Crystal, Symmetry, Functional, Result
triclinic C32H32N2, P-1, r²SCAN+rVV10, minimum C–H interatomic distance 1.08 Å; shortest C–C distance 1.38 Å; minimum C–N interatomic distance 1.38 Å
FeNi3, P63/mmc, r²SCAN, shortest Ni–Ni distance 2.46 Å; minimum Fe–Ni interatomic distance 2.49 Å
orthorhombic TlSCN (thallium thiocyanate), Pbcm, r²SCAN, minimum C–N interatomic distance 1.18 Å; minimum C–S interatomic distance 1.63 Å; minimum Tl–N interatomic distance 3.06 Å
monoclinic As2 Se1 Sn6 Te3, C2/m, r²SCAN+rVV10, minimum Sn–As interatomic distance 2.89 Å; minimum Sn–Se interatomic distance 2.96 Å; minimum Sn–Te interatomic distance 3.06 Å
cubic Ca1 Cu1 Ga1 Y1, F-43m, r²SCAN, minimum Ca–Ga interatomic distance 3.07 Å; minimum Y–Cu interatomic distance 3.07 Å
hexagonal Pt3 Sn2 Sr1, P6/mmm, r²SCAN, minimum Pt–Sn interatomic distance 2.71 Å; minimum Sr–Sn interatomic distance 3.42 Å
CsAlP2TeS6, C2, r²SCAN+rVV10, minimum P–S interatomic distance 2.03 Å; minimum Al–S interatomic distance 2.43 Å; minimum P–Te interatomic distance 2.50 Å; minimum Cs–S interatomic distance 3.64 Å
cubic Al1 Mg1 Pd1 Pt1, F-43m, r²SCAN, minimum Mg–Pd interatomic distance 2.68 Å; minimum Pd–Al interatomic distance 2.68 Å; minimum Pt–Al interatomic distance 2.68 Å